compound  case  functional  remark  result
am-Ga2O3  O atom (bonded to 3 Ga; 3.64 Å from the defect) at interstitial H (charge -1; as H on metal; nearest metals Ga at 1.6 Å, Ga at 2.8 Å, Ga at 2.9 Å, Ga at 3.0 Å and Ga at 3.2 Å)  r2SCAN  such values missed their lab check; a learned potential made the glass; usually not the lowest form at this charge  ¹⁷O NMR quadrupolar coupling parameter C_Q 6.23 MHz; asymmetry parameter η of the electric field gradient tensor 0.45
amorphous InGaZnO_x (In/Ga/Zn molar ratio 5/1/3)  O atom (bonded to 2 In and 1 Ga; 3.52 Å from the defect) at two interstitial H from a split H2 (charge 0; as one H on metal and a hydroxyl; the metals nearest to either H are Zn at 1.7 Å, Zn at 2.0 Å, In at 2.5 Å, In at 2.6 Å and In at 2.6 Å)  r2SCAN  such values missed their lab check; a learned potential made the glass  ¹⁷O NMR quadrupolar coupling parameter C_Q 4.24 MHz; asymmetry parameter η of the electric field gradient tensor 0.38
amorphous gallium zinc oxide with an atomic Ga:Zn ratio of 1:1  O atom (bonded to 2 Ga and 1 Zn; 3.81 Å from the defect) at an O vacancy holding two H (charge +2; as one H on metal and a hydroxyl; the missing O was bonded to 1 Ga and 2 Zn; nearest metals Ga at 1.7 Å, Zn at 2.1 Å, Zn at 2.1 Å, Zn at 2.9 Å and Zn at 3.8 Å)  HSE06 on r2SCAN geometries  such values missed their lab check; a learned potential made the glass  ¹⁷O NMR quadrupolar coupling parameter C_Q 5.22 MHz
amorphous gallium zinc oxide with an atomic Ga:Zn ratio of 2:1  O atom (bonded to 2 Ga and 1 Zn at 1.83 to 1.91 Å), defect-free, quenched sample 3  LAK on r2SCAN geometries  such values missed their lab check; a learned potential made the glass  ¹⁷O NMR quadrupolar coupling parameter C_Q 6.38 MHz
amorphous indium gallium oxide with an atomic In:Ga ratio of 2:1  O atom (neighbours Ga at 1.84 Å (which has 4 O), In at 2.18 Å (6 O), In at 2.20 Å (5 O); 2.19 Å from the defect) at an O vacancy (charge +2; the missing O was bonded to 2 In and 1 Ga; nearest metals In at 2.0 Å, In at 2.1 Å, Ga at 2.4 Å, In at 2.9 Å and Ga at 3.4 Å)  HSE06 on r2SCAN geometries  such values missed their lab check; a learned potential made the glass; includes a lasting rearrangement of the glass  ¹⁷O NMR quadrupolar coupling parameter C_Q 5.37 MHz; asymmetry parameter η of the electric field gradient tensor 0.12
amorphous In-Ga-Zn oxide (In:Ga:Zn = 1:1:2)  O atom (bonded to 1 Ga and 3 Zn; 3.04 Å from the defect) at interstitial H (charge +1; as a hydroxyl; nearest metals Ga at 2.5 Å, Zn at 2.6 Å, Ga at 2.7 Å, In at 2.7 Å and In at 2.8 Å)  r2SCAN  such values missed their lab check; a learned potential made the glass; includes a lasting rearrangement of the glass; the sign means little, as η is near 1  ¹⁷O NMR quadrupolar coupling parameter C_Q 3.33 MHz; asymmetry parameter η of the electric field gradient tensor 0.98
amorphous InGaZnO_x (In/Ga/Zn molar ratio 5/1/6)  O atom (bonded to 4 Zn; 2.90 Å from the defect) at an O vacancy with one H 3.7 Å away (charge -1; as H on metal; the missing O was bonded to 2 In and 2 Zn; the metals nearest to the vacant site are Zn at 1.8 Å, In at 2.0 Å, Zn at 2.3 Å, In at 2.7 Å and In at 3.4 Å)  r2SCAN  such values missed their lab check; a learned potential made the glass; it may ionize in a larger cell; metals trap two of the electrons, and in HSE06 such forms are almost never as stable as charge +1; the sign means little, as η is near 1  ¹⁷O NMR quadrupolar coupling parameter C_Q 2.43 MHz; asymmetry parameter η of the electric field gradient tensor 0.93
amorphous indium gallium oxide with an atomic In:Ga ratio of 3:1  O atom (neighbours In at 2.09 Å (which has 5 O), In at 2.11 Å (6 O), In at 2.27 Å (6 O), In at 2.40 Å (6 O); 2.71 Å from the defect) at interstitial H (charge -1; as H on metal; nearest metals Ga at 1.6 Å, In at 2.4 Å, In at 3.1 Å, In at 3.3 Å and Ga at 3.6 Å)  HSE06 on r2SCAN geometries  such values missed their lab check; a learned potential made the glass; usually not the lowest form at this charge; includes a lasting rearrangement of the glass  ¹⁷O NMR quadrupolar coupling parameter C_Q -2.15 MHz; asymmetry parameter η of the electric field gradient tensor 0.51
amorphous InGaZnO_x (In/Ga/Zn molar ratio 2/1/3)  O atom (bonded to 2 In, 1 Ga and 1 Zn; 3.32 Å from the defect) at interstitial H (charge +1; as a hydroxyl; nearest metals In at 2.7 Å, In at 2.8 Å, Zn at 2.8 Å, Zn at 2.8 Å and Ga at 3.1 Å)  r2SCAN  such values missed their lab check; a learned potential made the glass; includes a lasting rearrangement of the glass  ¹⁷O NMR quadrupolar coupling parameter C_Q -2.08 MHz; asymmetry parameter η of the electric field gradient tensor 0.39
amorphous InGaZnO_x (In/Ga/Zn molar ratio 10/1/1)  O atom (bonded to 4 In; 2.90 Å from the defect) at an O vacancy (charge 0; the missing O was bonded to 2 In and 1 Ga; nearest metals Ga at 1.5 Å, In at 1.6 Å, In at 2.3 Å, In at 3.2 Å and In at 3.5 Å)  LAK on r2SCAN geometries  such values missed their lab check; a learned potential made the glass; the sign means little, as η is near 1  ¹⁷O NMR quadrupolar coupling parameter C_Q -2.41 MHz
amorphous In-Ga-Zn oxide (In:Ga:Zn = 3:2:1)  O atom (bonded to 3 In and 1 Zn; 2.54 Å from the defect) at an O vacancy holding one H (charge -1; as H on metal; the missing O was bonded to 2 In and 1 Ga; nearest metals Ga at 1.7 Å, In at 1.8 Å, In at 2.2 Å, Ga at 3.1 Å and Ga at 3.4 Å)  r2SCAN  such values missed their lab check; a learned potential made the glass; it may ionize in a larger cell; metals trap two of the electrons, and in HSE06 such forms are almost never as stable as charge +1  ¹⁷O NMR quadrupolar coupling parameter C_Q -1.26 MHz; asymmetry parameter η of the electric field gradient tensor 0.57
amorphous InGaZnO_x (In/Ga/Zn molar ratio 2/3/1)  O atom (bonded to 3 Ga; 3.02 Å from the defect) at an O vacancy (charge +2; the missing O was bonded to 2 In and 2 Ga; nearest metals Ga at 2.1 Å, In at 2.3 Å, Ga at 2.4 Å, In at 2.7 Å and Ga at 3.3 Å)  HSE06 on r2SCAN geometries  such values missed their lab check; a learned potential made the glass; the sign means little, as η is near 1  ¹⁷O NMR quadrupolar coupling parameter C_Q 4.81 MHz